Compound; Case; Method; Remark; BE(Mo 3d5/2) relative to the Fermi edge with single-line experimental calibration [eV]; Mo 3d5/2 binding energy shift relative to the substrate peak [eV]
Mo(110) slab with a p(2×1) array of O adatoms in threefold-coordinated hollows (½ monolayer); "surface Mo atom (bonded to 2 O and 10 Mo, and to Cl of the adsorbate; 1.1 Å below the adsorbate-free surface's top heavy atom; one of 2 alike) beside reacted TaCl5 (split into Cl4Ta (on Mo and O) and Cl (on Mo)), coverage = 0.89/nm2"; RPBE ΔSCF on r2SCAN+rVV10 geometries; "its lab check passed, but had no case like this; other products may be lower"; 228.24; 0.34